DFT results

| compound | symmetry | method | result |
|---|---|---|---|
| rosiaite-type CaSb2O6 | - | r²SCAN | mh* along the heaviest direction 8.62 m_e; VB1–VB2 splitting at the VBM 0.50 eV; minimum CB to CB+1 separation ΔE_min around the CBM 2.92 eV; minimum splitting between the top two valence bands near the VBM 0.13 eV; abs(Ec↑ − Ec↓) 0.00 eV; absolute VBM offset between spin channels 0.00 eV |
| orthorhombic Br4 In1 Na2 Tl1 | Amm2 | perturbation theory for the dielectric response (r2SCAN) | ε∞ (polaron model input) 4.53 |
| LiInTiS4 | Imma | r²SCAN | ρ 3.44 g/cm^3; E_hull (compound itself excluded from the hull) 53 meV per atom; crystal binding energy relative to isolated atoms 4.16 eV atom⁻¹ |
| monoclinic ordered Cs0.5K0.5SnAs | Pm | r²SCAN | theoretical smallest direct gap 0.46 eV |
| WReAl | P4/nmm | r²SCAN | ρ 14.82 g/cm^3; E_hull (compound itself excluded from the hull) -25 meV per atom; crystal binding energy relative to isolated atoms 6.63 eV atom⁻¹; D(EF) 0.14 per eV per atom |
| Na4CaP6O18 | C2/c | r²SCAN | heat of formation -2.51 eV atom⁻¹ |
| Sr3TiNb4O15 | P4bm | r²SCAN | ρ 5.04 g/cm^3; E_hull (compound itself excluded from the hull) 48 meV per atom; crystal binding energy relative to isolated atoms 6.56 eV atom⁻¹ |
| Tc5ZnGa3Si6 | Cc | HSE06 | theoretical VBM–CBM gap 1.37 eV |